Simulation summary

mercurous bromide [I4/mmm] by rev-vdW-DF2 (remark: without LO-TO splitting) => highest zone-center phonon 199 cm⁻¹; vs expt.: highest zone-centre phonon 221 cm⁻¹ (tetragonal, single crystal, 300 K, A1g mode, Raman scattering)
CsKTe [F-43m] by r2SCAN (remark: without LO-TO splitting) => highest zone-center phonon 84 cm⁻¹
HgZn3S3Te [R3m], uniaxial strain ∥ [1-100]: +0.8% by Stillinger-Weber (force field) (remark: without LO-TO splitting) => highest zone-center phonon 452 cm⁻¹
Zr2InZn [P4/mmm] by HSE06 (remark: without LO-TO splitting) => highest zone-center phonon 194 cm⁻¹